{"compound": "CdZn4O5", "space_group": "P3m1", "method": "DFT-r2SCAN", "calculated energy gap [eV]": 0.00}
{"compound": "LuVO₃ perovskite", "method": "DFT-r2SCAN", "magnetization M [μB/atom]": 0.40}